Simulation summary

Task: estimate the r2SCAN meta-GGA result for Ba4AlSi3 (Amm2).
Answer: density 4.12 g/cc, energy relative to the most stable decomposition products 20 meV per atom, atomisation energy per atom 3.68 eV per atom and DOS at the Fermi level 0.43 per eV per atom

Q: What does r2SCAN meta-GGA give for the (100) surface of rock-salt HfC (Fm-3m)?
A: The surface energy per unit area is 1.86 J/m2.
When HfC (phase not stated) is measured, the mean surface energy is 1.825 J/m² (1773 K, multiphase equilibrium).

Task: estimate the r2SCAN meta-GGA result for NbS (P-6m2).
Answer: smallest principal value of ħω_p 5.50 eV, second-highest principal plasma energy divided by the highest 0.77, flat-surface solar absorptance 43 %, visible light transmittance of a film 10 nm thick 34 %, −ε_1/ε_2 at 633 nm 0.00 and reflectivity R(λ = 633 nm) 31 %

Task: estimate the r2SCAN meta-GGA result for In3Sn (C2/m).
Answer: RMS Fermi velocity v_F,rms 13.74 10⁵ m/s